We ran DFT-LDA on a free-standing 2D crystal of ScSbTe3 and found that its calculated band gap is 0.38 eV.
We ran GW (G₀W₀@PBE) on TiO2 [No. 137] and found that its calculated band gap is 3.84 eV. Experiment gives TiO2 (anatase, I41/amd) a band gap of 3.26 eV.
When WMoS3Se [No. 8] is calculated with PBE0@PBE, the calculated band gap is 2.12 eV.
When Sn5S3Se7 [P3m1] (+3% biaxial strain in the (0001) plane, other dimensions held) is calculated with HSE06@PBE, the calculated band gap is 1.38 eV.
We ran GGA-PBE on double perovskite LiLa2RuO6 and found that its calculated band gap is 0.41 eV.
When ScNbPS2 [No. 160] (under biaxial strain of -1.5% in the (0001) plane) is calculated with GGA-PBE, the calculated band gap is 0.00 eV.
We ran GW (G₀W₀@PBE) on CsICl2 [R-3m] (+4.5% shear strain between [0001] and [1-100]) and found that its calculated band gap is 4.40 eV.
We ran r2SCAN meta-GGA on ZrSnSe4 [No. 65] (pressure: 6 GPa) and found that its calculated band gap is 0.00 eV.